Compound  Case  Functional  Remark  Core-level O 1s binding-energy shift (relative to O bonded to C in gaseous Hhfac) [eV]  Initial-state part of the O 1s shift (relative to O bonded to C in gaseous Hhfac) [eV]  Final-state (screening) part of the O 1s shift (relative to O bonded to C in gaseous Hhfac) [eV]
amorphous InGaZnO4 bearing 6.9 OH groups per square nanometer  O atom (in C5HF6O2; bonded to C, and to Ga of the surface; one of 2 alike) of reacted hexafluoroacetylacetone (enol) (split into C5HF6O2 (on Ga) and H (on O)), θ = 0.86 nm⁻²  r2SCAN ΔSCF on r2SCAN+rVV10 geometries  not checked against measurements; one small patch, and a learned potential made the glass; the surface is metastable, as it has a lower form; other products may be lower  -1.70  -0.38  -1.32